Simulation summary

compound & symmetry & method & formation energy per atom [eV atom⁻¹] \\
\hline
ScBiIn$_{2}$O$_{6}$ & P-6m2 & SevenNet-l3i5 (machine-learned potential) & -1.87 \\